According to CCSD(T)//ωB97X-D3(BJ), the reaction CuCl(CO)(g) + e⁻ → CuCl⁺(g) + CO(g) + 2e⁻ (remark: not checked against measurements) has an E_th (thermochemical, 0 K) of 12.03 eV.
At the DFT-r2SCAN level, an O atom (bonded to 2 In, 1 Ga and 1 Zn; 3.18 Å from the defect) at interstitial H (charge -1; as H on metal; nearest metals In at 1.8 Å, In at 2.0 Å, Ga at 3.2 Å, In at 3.3 Å and Zn at 3.5 Å) in amorphous phase of In-Ga-Zn-O with 10:1:1 cation stoichiometry (remark: such values missed their lab check; a learned potential made the glass; usually not the lowest form at this charge) shows a ¹⁷O quadrupolar coupling constant C_Q of 3.10 MHz and an asymmetry parameter of the nuclear quadrupole interaction of 0.57.
According to transition-state theory on r2SCAN+rVV10, the reaction Hf(NMe2)4 → C8H23HfN4* + H* (by C-H scission; Hf(NMe2)4 = tetrakis(dimethylamido)hafnium) at a full inhibitor layer of benzaldehyde (bound by benzaldehyde → C7H5O* + ½ H2; 2.5 per nm²) on clean (0001) facet of Ru (1.57 nm² slab cell, gas phase at 10 Pa) (remark: not checked against measurements; the inhibitors move aside, over an unknown barrier; with estimated vibrations) has an Arrhenius activation energy of the surface reaction starting from the adsorbed state at 250 °C of 0.20 eV, a base-10 logarithm of the Arrhenius A factor for reaction from the adsorbed precursor state in s⁻¹ at 250 °C of 8.6, a log10[k(250 °C)/s⁻¹] for the adsorbed precursor state reacting of 6.7, a log10 of the back-reaction rate constant in s⁻¹ at 250 °C of 6.4 and a log10 of the reactive uptake coefficient at 250 °C of -4.4.
According to PBEsol ΔSCF on r2SCAN+rVV10 geometries, a Ta atom (in Cl4Ta; bonded to 4 Cl, and to 2 O of the surface) of the adsorbed product of the step O-H* + TaCl5 → O-TaCl4* + HCl on OH-terminated m-HfO₂(001) (7.6 bridging OH nm⁻²) (adsorption density 0.95 nm⁻²) (remark: not checked against measurements; the product may have lower forms; less sure for a transition metal in a compound) has a XPS chemical shift of Ta 4f7/2 vs. Ta bonded to 5 Cl in TaCl₅(g) of -2.24 eV.
According to transition-state theory on rev-vdW-DF2//r2SCAN+rVV10 (no better than guessing on published processes), the initial uptake of tricarbonyl(2,3-dimethylbutadiene)ruthenium after the inhibitor pyridine (100 Pa; a layer with a one-molecule gap in each cell wherever it stays) on clean TiN(100) versus NH₂/NH-terminated amorphous Si₃N₄ (4.3 and 4.3 nm⁻², respectively) (gas-phase precursor at a pressure of 10 Pa) (remark: this method missed its lab check on sticking probabilities; first steps on ideal surfaces, not a film's selectivity; one patch of a glass that a learned potential made; the limits are for a further step that takes 1 s or no time; the slab has a lower form; this approach missed its lab check on selectivity; uptake on TiN(100) may be too low) has a lower limit of the base-10 logarithm of the rate of uptake on TiN(100) relative to that on Si₃N₄ at 150 °C of -7.2, a lower limit of the base-10 logarithm of the rate of uptake on TiN(100) relative to that on Si₃N₄ at 250 °C of -8.9, a lower limit of the base-10 logarithm of the rate of uptake on TiN(100) relative to that on Si₃N₄ at 350 °C of -10.0, an upper-bound log10 uptake-rate ratio TiN(100)/Si₃N₄ at 150 °C of -3.9, an upper-bound log10 uptake-rate ratio TiN(100)/Si₃N₄ at 250 °C of -3.6 and an upper-bound log10 uptake-rate ratio TiN(100)/Si₃N₄ at 350 °C of -3.4.
At the optB88-vdW//rev-vdW-DF2 level, the surface reaction CCHCH₂CHC(ads) + O(ads) → CCHCHCHC(ads) + OH(ads) on Ir(111) (remark: the same calculation in rev-vdW-DF2 missed its lab check; a much lower path may exist) shows an activation barrier with respect to the separately adsorbed reactants of 1.28 eV.
According to r2SCAN-D4//ωB97X-D3(BJ), gaseous As(NMe2)3 (name: tris(dimethylamino)arsine) (remark: not checked against measurements) has an IP_vert of 7.04 eV and an adiabatic IE of 6.80 eV.
According to DFT-r2SCAN, S on the Al sublattice at the metastable structure of the Σ5 (310)[001] symmetric tilt boundary in θ-CuAl₂ (1 solute atom per 0.91 nm²) (remark: not checked against measurements; the solute relaxes over 1 Å off that site) has a segregation energy at the most stable site, relative to a substitutional site in bulk CuAl₂ (negative = favorable segregation) of -1.78 eV.
At the HSE06 ΔSCF on r2SCAN geometries level, a Zn atom (with a share of the trapped electrons; neighbours O at 1.94 and 2.10 Å; nearest metal Zn at 2.59 Å; 2.65 Å from the defect) at interstitial H (charge -1; as a hydroxyl; nearest metals Zn at 2.5 Å, Zn at 2.6 Å, In at 2.7 Å, In at 2.9 Å and Zn at 2.9 Å) in amorphous In-Ga-Zn oxide (In:Ga:Zn = 2:1:3) (remark: not checked against measurements; a learned potential made the glass; it may ionize in a larger cell; metals trap two of the electrons, and in HSE06 such forms are almost never as stable as charge +1; without the cell's charged background, about 0.2 eV higher per unit of positive charge) shows a Zn 2p core-level shift (CLS) from the mean Zn binding energy in the pristine film of -0.27 eV.
At the RPBE level, N at the Σ9 (111)/(1̄1̄5) asymmetric [11̄0] tilt boundary of an fcc Cu bicrystal (1 solute atom per 1.00 nm²) (remark: only its sign in r2SCAN was checked against measurements) shows a Rice-Wang change in work of separation per solute atom, solute at its most stable site on either fracture surface (negative if embrittling) of -0.98 eV.
According to scalar-relativistic Hartree-Fock, an isolated pair of neutral Cr and Ga atoms (lowest electronic state found, head-on collision, by centre-of-mass energy) (remark: not checked against measurements) has a r_min at 1 eV of 2.151 Å, a r_min at 3 eV of 1.905 Å, a r_min at 10 eV of 1.583 Å, a r_min at 30 eV of 1.292 Å, a r_min at 100 eV of 1.005 Å and a r_min at 300 eV of 0.752 Å.
According to HSE06-D3(BJ)//r2SCAN+rVV10, the reaction Ru(tmm)(CO)3 → Ru(tmm)(CO)2* + CO (Ru(tmm)(CO)3 = tricarbonyl(trimethylenemethane)ruthenium) at a full inhibitor layer of HCOOH (bound by HCOOH + NH2* → CHO2* + NH3; 4.3 per nm²), less one molecule per cell, on amorphous Si₃N₄ film surface with NH₂ and NH site densities of 4.3 and 4.3 nm⁻², respectively (A = 1.16 nm² per cell) (remark: not checked against measurements; its edge-sharing tetrahedra may be unusually reactive; one patch of a glass that a learned potential made; the separated products may be too high; the slab has a lower form) has an overall energy change of reaction from isolated reactants to isolated products of 0.77 eV.
At the ωB97M-V//r2SCAN+rVV10 level, the reaction C4H12NOSi* + H2O → C4H13NOSi + OH* at a full inhibitor layer of bis(dimethylamino)dimethylsilane (bound by SiMe2(NMe2)2 + H* → SiC4H12N* + C2H7N; 2.3 per nm²) on hydroxylated monoclinic ZrO2(-111), with 4.5 bridging OH per nm² (1.33 nm² cell) (remark: r2SCAN+rVV10 missed its lab check on layers' densities and losses) shows a ΔE, separated reactants → adsorbed products of -0.14 eV, an overall energy change of reaction from isolated reactants to isolated products of 1.37 eV and an E_des of the gaseous product of 1.52 eV.
At the rev-vdW-DF2 + harmonic transition-state theory level, outward H diffusion at Pd(111) (initial state: most stable subsurface site down to 2.15 Å, final state: most stable surface site, 1.7 H atoms nm⁻², tunneling excluded) (remark: almost no barrier, so only a formal rate) shows a log₁₀(k/s⁻¹) at 200 °C of 12.7, a log₁₀(k/s⁻¹) at 300 °C of 12.7 and a log₁₀(k/s⁻¹) at 400 °C of 12.8.
At the optB88-vdW//rev-vdW-DF2 level, the reaction CH3C(CH3)N* → CH3C(CH2)N* + H* on Co/Si-terminated CoSi(100) (remark: not checked against measurements) shows an energy of reaction with all species adsorbed separately of 0.62 eV.
At the r2SCAN+rVV10 level, non-polar orthorhombic (Pbcn) HfO2 with Al on 6.25% of the cation sites and Ta on 6.25% of the cation sites (stress-free, one quasi-random Hf28Al2Ta2O64 cell) (remark: not checked against measurements) shows a relative energy (polar Pca2_1 phase = 0) of 23.7 meV per formula unit.